DFT results

Within LDA, ZnCdIn4O8 (F-43m) (remark: doubtful: it includes the strain energy of another functional's geometry) is found to have an excess enthalpy over a mechanical mixture of Fd-3m CdIn2O4 and Fd-3m ZnIn2O4 of 11.21 meV atom⁻¹.